Computed values

| crystal | symmetry | case | theory | result |
|---|---|---|---|---|
| Na-Sn-Bi compound Na3SnBi2 | Imma, orthorhombic | - | r2SCAN+rVV10 | bulk modulus K 27 GPa |
| TiTaO4 | P21/c | double counting: following, bands: r2scan, kelvin: 600, wavelength: 5000 | r2SCAN+DMFT at 600 K with no U on the anions, paramagnetic, at long wavelengths | DMFT refractive index n in the long-wavelength limit 2.55 |
| Ir-Sn compound IrSn | P-62m, hexagonal | spin-orbit: if heavy | the bands' velocities (r2SCAN, with PBEsol's spin-orbit correction) | r2SCAN plasma frequency 5.36 eV |
| potassium sodium calcium telluride K5Na2Ca2Te3 | P-3m1, trigonal | - | r2SCAN+rVV10 | volume 48.6 Å3/atom |